formula; symmetry; case; theory; remark; result; lab value
orthorhombic Ag1 Au2; Pnma; neutral gold vacancy (site 2 of 2), 24-atom cell, Au-rich growth conditions; DFT (LDA); doubtful: it includes the strain energy of another functional's geometry; formation energy 1.21 eV; -
Ti2PtPdGa2; P-6m2; Hg substituting for Ga (next to 3 Pd, 2 Pt and 6 Ti), 12.5% Hg; HISS; -; average DOS within approximately ±0.4 eV of the Fermi level 0.437 states/eV per atom; -
cubic F6 Pd1 Rb2(1 1 1) surface; Fm-3m; slab thickness = 19.8 Å; DFT (r2SCAN); -; CBM depth below vacuum 4.62 eV; -
triclinic ordered NiBr₁.₅Cl₀.₅; P1; -; hybrid DFT (HSE06); doubtful: it includes the strain energy of another functional's geometry; mixing enthalpy with respect to P21/c NiCl₂ and P21/c NiBr₂ 2.282 meV per atom; -
monoclinic arsenic(III) telluride; -; -; r²SCAN+D4; doubtful: it includes the strain energy of another functional's geometry; formation energy per atom 0.00 eV per atom; formation enthalpy -0.0788 eV/atom
monoclinic Au4 Pd1 Sc1(0 1 0) surface; C2/m; slab thickness = 4.3 Å; DFT (r2SCAN); -; "nearest-neighbor distance averaged over all atoms 2.822 angstrom; film thickness measured between the outermost atomic centers 2.930 angstrom; min. internuclear distance 2.822 angstrom"; -
orthorhombic Ag1 K1 P1 Rb1; Amm2; -; DFT (r2SCAN); -; "unit-cell parameter a 6.019 angstrom; unit-cell edge length b 10.11 angstrom; c-axis length 7.832 angstrom"; -
Ba4Ta2O9; P63/m; Pb substituting for Ta, 1 in 4; BEEF-vdW; -; "net spin magnetic moment per cell 1 μB; maximum spin magnetic moment on a single atom 0.133 μB"; -
tetragonal C1 N4 Sc5; I4/m; -; PET-OMAD-S (machine-learned potential); without LO-TO splitting; maximum zone-center phonon frequency (no LO-TO splitting) 580 cm-1; -
tetragonal Ga1 La2 Pt3 Si4; P-4m2; neutral silicon vacancy (site 1 of 3), supercell of 30 atoms; DFT (PBEsol); -; average DOS within approximately ±0.4 eV of the Fermi level 0.391 states/eV per atom; -
Zr5TiZn4; P4/mmm; -; PET-OMAD-S (machine-learned potential); "doubtful: it relaxed to a cell whose proportions differ from the given one's by over 8%; without LO-TO splitting"; maximum zone-center phonon frequency (no LO-TO splitting) 218 cm-1; -
trigonal Ag1 Pt2; P3; neutral silver vacancy (next to 3 Ag and 9 Pt), supercell of 36 atoms; DFT (r2SCAN); -; average DOS within approximately ±0.4 eV of the Fermi level 0.819 states/eV per atom; -